Simulation summary

## gaseous SbH, name: antimony monohydride
ωB97X-D3(BJ) results
Sb-H distance: 1.707 Å

## gaseous SbH2Cl
PBE0-D3(BJ) results
Sb-H distance (centre to ligand): 1.713 Å
Sb-Cl distance (centre to ligand): 2.357 Å
intrinsic atomic orbital charge on the central Sb: 0.58 e
Bader charge on the central Sb: 1.20 e

## gaseous SbH2I
PBE0-D3(BJ) results
Sb-H distance (centre to ligand): 1.711 Å
Sb-I distance (centre to ligand): 2.724 Å
intrinsic atomic orbital charge on the central Sb: 0.40 e
Bader charge on the central Sb: 1.00 e